With RPBE + Boltzmann transport with electron-phonon scattering, we obtain for δ-yttrium dihydride (remark: the same calculation in r2SCAN missed its lab check on Hall coefficients for a constant mean free path) an ordinary weak-field Hall coefficient at 295 K (negative if electron-like) of 0.129 ×10⁻¹⁰ m³/C and a phonon-limited Hall mobility at 295 K of 0.85 cm²/(V s).

Calculations on L12 NbZn3 (Pm-3m) (r2SCAN structure) with r2SCAN + SOC + Boltzmann transport with a constant mean free path (remark: the same calculation in r2SCAN missed its lab check; the mean Hall coefficient's sign depends on the scattering that is assumed) yield an ordinary weak-field Hall coefficient at 295 K (negative if electron-like) of 0.672 ×10⁻¹⁰ m³/C.